Simulation summary

hybrid DFT (HSE06) gives the N_O-Zn_i associate in B4 ZnO (charge +2, spin 1/2, about C1 symmetry, nucleus: Zn with 3 O at 1.88 to 2.04 Å, 1 N at 2.04 Å and 1 Zn at 2.51 Å, 2.04 Å from the atom with the most spin) an eQV_zz/h (⁶⁷Zn) of -27.1 MHz, an EFG asymmetry (Vxx − Vyy)/Vzz of 0.42, an integrated spin magnetization in the atom's Voronoi volume of 0.010 electrons, a s-projected spin magnetization within the atom's PAW sphere of -0.004 electrons, a spin-up minus spin-down p occupation in the atom's PAW sphere of -0.001 electrons and a d-orbital spin population in the atom's PAW sphere of 0.013 electrons.
DD-PBE0 on HSE06 geometries gives Co on Ga's site in InGaZnO4 (P2/m) (Ga and Zn ordered in rows, charge +1, spin 3/2, about Cs symmetry, nucleus: Zn with 4 O at 1.97 to 2.01 Å, 3.36 Å from the atom with the most spin, mean of 2 alike) (remark: the ground state is unsure; the sign means little, as η is near 1) an eQV_zz/h (⁶⁷Zn) of 8.79 MHz.